Formula	Space group	System	Method	Remark	Calculated bandgap energy [eV]	experiment
Ga4Al2N3Sb3	Cm	-	r2SCAN	-	0.00	-
ordered Sr0.5Ca0.5TiO3	I-42m	-	AM05	-	2.13	-
ZrNbN2	P-6m2	+3.6% uniaxial strain along [11-20], other dimensions held	PBE	-	0.00	-
MgCdO2	P4/nmm	-	rev-vdW-DF2	-	0.77	-
ordered Si0.25Ge0.75	P-4m2	biaxial ε∥ = -1%, (001) plane	HSE06	-	0.95	-
1T-HfS2	-	biaxial ε∥ = -0.5%, (0001) plane	GW (G0W0@PBE)	-	1.77	unstrained HfS2 (P-3m1): band gap 1.96 eV
CaZn2Cu3	Cmmm	uniaxially strained by +3% along [100]	revPBE	-	0.00	-
In5AlP5As	P3m1	uniaxially strained by +0.8% along [1-100]	HSE03	-	1.11	-
Na2NiO2	Immm	uniaxially strained by +3% along [100]	GW (G0W0@PBE)	-	2.03	-
ZrVP	Pnma	biaxial ε∥ = -1.5%, (100) plane	PBE	-	0.00	-
W3GeSi5	Cm	biaxial ε∥ = +1.2%, (001) plane	PBEsol	-	0.00	-
alpha-HFeO2	-	biaxial ε∥ = +1%, (010) plane	PBE	-	0.40	-
Rb3Cl2Br	P-6m2	uniaxially strained by -1.2% along [0001]	PBE+D3(BJ)	-	4.28	-
PbCdSe2	R-3m	under 1 GPa	SCAN	-	0.59	-
HfSnO4	Cmmm	uniaxially strained by +0.5% along [001]	revTPSS	-	2.23	-
MoCr2Ge6	C222	-	HSE03	doubtful: the step to a band edge, which was taken from another method's bands, may not hold here	0.71	-
RbLaSn2O6	I-42m	-	LDA	-	1.46	-
Na2TlIn	F-43m	-	PBE+D3(BJ)	-	0.00	-
TiSiC2	P63mc	uniaxially strained by +1.5% along [0001]	BLYP	-	1.22	-
ordered SnS0.6Se1.4	P3m1	biaxial ε∥ = -1.5%, (0001) plane	HSE06@PBE	-	1.18	-
Al3Te4	Fd-3m	at the lattice parameters of Ga3Te4	r2SCAN	-	0.00	-
AgLiO	P63/mmc	at the lattice parameters of NaLiO	PBE	-	0.00	-
MgMn2O4	Fddd	-	WC	-	0.96	-
AlBP2	R3m	-	PBEsol	-	0.35	-
CsKCrF6	F-43m	-	PW91	-	0.00	-
ordered Si0.5Ge0.125Sn0.375	Cm	-	PBE	-	0.00	-
TaTiW5Mo	R3m	-	PBEsol	-	0.00	-
WAsI	Pm	biaxial ε∥ = -3%, (001) plane	vdW-DF-C09	-	0.00	-
ZnSO4	Pnma	-	PBE+D3(BJ)	-	3.85	-
Sr2HfZrN4	C2/m	-	PBEsol	-	0.16	-
Mg2SiGeO6	R3	-	PBE0@PBE	-	5.92	-
MgH2	P42/mnm	under 16 GPa	PBE	-	3.73	-